Calculated properties

LDA run on boron-doped wurtzite GaN (16.7% of cation sites), (0001) film, biaxial strain ε = -1%, one Ga40B8N48 quasirandom cell, no domain walls (remark: not checked against measurements; functionals disagree widely) finished: piezoelectric constant e33 = -0.35 C/m²
r2SCAN+rVV10//rev-vdW-DF2 run on reaction 1/2 Co2(CO)8(g) + Si2H6(g) → CoSi2(s) + 4 CO(g) + 3 H2(g) (remark: this method missed its lab check, putting depositions too far uphill) finished: electronic reaction energy = 1.44 eV, reaction free energy with each gas at 1 bar (200 °C) = -2.18 eV, reaction free energy with each gas at 1 bar (300 °C) = -2.87 eV, reaction free energy with each gas at 1 bar (400 °C) = -3.55 eV
rev-vdW-DF2 run on SiO2 (amorphous, dried, strained and exposed Si sites, 1.4 free OH/nm²), band of the O-H stretch of OH bonded to Si (one mode per cell) at the reacting site before the step O-H* + HfCl4 → O-HfCl3* + HCl, cell area 1.5 nm² (remark: such values missed their lab check in r2SCAN+rVV10; one small patch, and a learned potential made the glass) finished: harmonic wavenumber = 3715 cm-1
RPBE//r2SCAN+rVV10 run on Ru(0001), with a full layer of H in fcc hollows, (dimethylamino)trimethylsilane adsorbed, 1.01 nm² cell (remark: not checked against measurements) finished: molecular adsorption energy (negative if bound) = 0.41 eV
PBEsol ΔSCF on r2SCAN+rVV10 geometries run on clean (111) surface of copper, C atom (bonded to H, C and N; 3.0 Å above the adsorbate-free surface's top heavy atom) of intact adsorbed imidazole, surface concentration Γ = 1.14 nm⁻² (remark: not checked against measurements; the hole is probably overscreened in this small cell) finished: core-level C 1s binding-energy shift (relative to C bonded to H, C and N in gaseous imidazole, 1.37 and 1.37 Å from its heavy neighbours, after adding the adsorbate-free surface's work function) = -0.21 eV
HSE06 run on hexagonal La2O3 (P-3m1), lanthanum-site zinc (Zn_La), overall spin moment 2 μB when the defect charge is +1, 1 μB when it is 0 (remark: the same atoms are lower as another defect; the host also self-traps holes; from an extrapolated curve; such barriers missed their lab check, and real ones can be far lower) finished: classical capture barrier from the configuration-coordinate curves (hole capture at charge 0) = 0.03 eV, Marcus capture barrier (hole capture at charge 0) = 0.04 eV
DD-PBE0 on HSE06 geometries run on β-Si3N4, silicon-site iron (Fe_Si), charge +1, spin 5/2, about Cs symmetry, nucleus: Fe with 4 N at 1.84 to 2.00 Å, part of the defect and with the most spin (remark: transition-metal guests' couplings missed their lab check; a state with opposed spins is lower; not HSE06's ground state; the orbital term is left out, and may be large) finished: isotropic ⁵⁷Fe hyperfine coupling a = -10.9 MHz, axial ⁵⁷Fe hyperfine coupling b (A∥ = a + 2b) = -1.64 MHz
HSE06 run on interstitially incorporated H close to where the SiO2 film meets the Si(001) substrate in model 2, 0.4 Å into the Si from interface 2, bonded to 2 Si at charge +1, bonded to 1 Si at charge -1, Fermi level at the VBM of Si, against H2 molecules (remark: one site in one model; not checked against measurements) finished: formation energy (charge 0) = 1.23 eV, formation energy (charge -1) = 2.02 eV
PBE0-D4//rev-vdW-DF2 run on solid Ti(C5H5)2(CH3Se)2 (CH3Se has SMILES C[Se-]), crystalline molecular solid of P41212 symmetry, 4 formula units per primitive unit cell (remark: the same calculation in rev-vdW-DF2 missed its lab check on differences between like compounds; melting and decomposition are ignored; this method overstates metal-organics' vapor pressures, on average over tenfold) finished: log10 of the vapor pressure in Pa (25 °C) = -3.6, log10 of the vapor pressure in Pa (150 °C) = 2.0, log10 of the vapor pressure in Pa (200 °C) = 3.5, log10 of the vapor pressure in Pa (250 °C) = 4.6, sublimation temperature at a vapor pressure of 1 Torr = 426 K
HSE06-D3//r2SCAN+rVV10 run on SiH2Cl2 on the GaN(0001) surface with 3/4 ML NH2 and 1/4 ML NH3 on the top Ga atoms, undissociated, 0.95 molecules/nm² (remark: not checked against measurements; the slab has an unscreened polarization field) finished: adsorption energy (negative if bound) = -0.43 eV
harmonic transition-state theory on rev-vdW-DF2 run on surface decomposition of RuHF4* to RuF4* + H* on the Al termination of RuAl(100) (remark: this method missed its lab check on barriers) finished: log10 of the forward rate constant in s⁻¹ (200 °C) = 7.2, log10 of the forward rate constant in s⁻¹ (300 °C) = 8.2, log10 of the forward rate constant in s⁻¹ (400 °C) = 8.9, log10 of the backward rate constant in s⁻¹ (300 °C, per site at unit coverages) = 5.8
ωB97X-D3(BJ) run on gaseous IrF(CO)3⁻, doublet, anion of: tricarbonylfluoroiridium finished: Hirshfeld charge on the Ir atom = -0.08 e, Hirshfeld charge on the F atom = -0.39 e, least positive Hirshfeld charge on one carbonyl ligand = -0.19 e, most positive Hirshfeld charge on one carbonyl ligand = -0.17 e, Hirshfeld spin population on the Ir atom = 0.16, Hirshfeld spin population on the F atom = 0.03